Computed values

Task: estimate the r2SCAN+rVV10 result for Sr₃CaY₃Se₈ [R3̄m, rhombohedral].
Answer: CIELAB lightness L* 47, CIELAB a* 0.00, b* -7 and C* 7

Q: What does DFT-r2SCAN give for YNi4As2 [R-3m]?
A: The hyperbolic bandwidth is 0.00 eV and the average imaginary part of the interband relative permittivity (800–2500 nm) is 35.